Simulation summary

According to RPBE on rescaled r²SCAN geometries, one Cl atom captured by the Ni monovacancy in Al1 Ni3 [No. 221] (Cl coordination: 4 Ni + 4 Al, incl. E_f of the Ni vacancy, μ_Cl from Cl₂(g), μ_Ni from elemental Ni) (remark: not checked against measurements; run without spin, though r2SCAN would give the crystal moments) has an E_sol (no ZPE) of 2.35 eV and a ΔE_sol (with r2SCAN ZPE correction) of 2.38 eV.